{"compound": "La2Si2O7 with an amorphous structure", "system": "reaction La-O + HF → La-F + H-O of one molecule with one La-O bond, at one 2.36 Å bond picked for a low transition state and for a low product, with the attacked La bonded to 7 O, and the leaving O to 3 La at angles of 109° and 110° to the bond, in the product", "method": "r²SCAN+rVV10", "remark": "a learned potential made the glass; other bonds change too; the molecule falls apart with no barrier; the attacked bond doesn't fully break", "QTAIM charge of the attacked La center [e]": 2.25, "Bader charge of the leaving oxygen [e]": -1.36, "AIM charge on the fluorine atom from the reactant molecule [e]": -0.82, "AIM charge on the hydrogen atom being transferred [e]": 0.62}